| Crystal | Symmetry | System | Method | Result |
|---|---|---|---|---|
| Ni2Zn3Si | Fd-3m, no. 227 | r2SCAN-optimized geometry | hybrid DFT (HSE06) | specific Sharvin conductance, (001) plane 0.570 ×10¹⁵ S/m²; specific Sharvin conductance, (110) plane 0.577 ×10¹⁵ S/m²; specific Sharvin conductance, (111) plane 0.573 ×10¹⁵ S/m² |
| overall ALD reaction Mo(CH2CHCH2)4(g) + 2 CH3CH2OH(g) → Mo(s) + 4 CH3CHCH2(g) + 2 CH3CHO(g) | - | - | CCSD(T) with measured sublimation enthalpies | reaction enthalpy ΔH at T = 298 K -1.06 eV |